{"formula": "CuCdGaS3", "sg": "Cm", "case": "(010) surface, 5.7 Å film", "xc": "DFT-PBEsol", "electron affinity [eV]": 4.08}
{"formula": "GeSi₄", "sg": "I4₁/amd", "case": "(001) surface, 13.7 Å film with H-terminated surfaces", "xc": "LAK", "electron affinity [eV]": 3.64}
{"formula": "Cs2LiFeCl6", "case": "(110) film, about 14 Å thick, with F for the outermost Cl", "xc": "DFT-PBEsol", "electron affinity [eV]": 5.39}
{"formula": "CsK₂At₃", "sg": "P-3m1", "case": "(11-20) surface, 10.4 Å thick film", "xc": "hybrid DFT (HSE06)", "electron affinity [eV]": 1.98}